{"compound": "SrAgBiSe3", "space_group": "P21/m", "system": "substitutional Sb on the Bi site, 1 in 4", "method": "GGA-PBEsol", "substitutional energy [eV]": 0.39}
{"compound": "β-Ga2Se3", "space_group": "Cc", "system": "substitutional Nb on the Ga site (site 2 of 2), 1 in 12", "method": "GGA-PBEsol", "substitutional energy [eV]": 1.49}
{"compound": "MgSiO3 post-perovskite", "system": "substitutional In on the Si site, 1 in 12", "method": "BEEF-vdW", "remark": "doubtful: it includes the strain energy of another functional's geometry", "substitutional energy [eV]": 6.07}
{"compound": "In3GaP2Sb2", "space_group": "P1", "system": "Sn substituting for Sb (site 2 of 2), 1 in 8", "method": "PET-MAD-S 1.6 (machine-learned potential)", "substitutional energy [eV]": 0.74}
{"compound": "ZrRh5Si", "space_group": "P4/mmm", "system": "substitutional Ag on the Rh site (11-fold site), 1 in 20", "method": "HSE06", "remark": "doubtful: it includes the strain energy of another functional's geometry", "substitutional energy [eV]": 1.14}
{"compound": "Ti2Pd5", "space_group": "P-1", "system": "substitutional Mn on the Ti site, 1 in 8", "method": "r²SCAN", "substitutional energy [eV]": 0.65}
{"compound": "WMoTe4", "system": "substitutional Nb on the W site in a sheet, 1 in 6", "method": "r²SCAN", "remark": "doubtful", "substitutional energy [eV]": -1.25}
{"compound": "Zr2Pd9Ge", "space_group": "P4/mmm", "system": "substitutional Sc on the Zr site, 1 in 4", "method": "GGA-PBEsol", "substitutional energy [eV]": -0.28}